DFT results

Within PBEsol, Mg2In2IBr3Cl2 in Fmmm (remark: doubtful: the cell and its end members may not have kept one structure) is found to have an energy of mixing from MgInBr2Cl and MgInI2Cl in the P4/mmm structure of 5.579 meV/atom.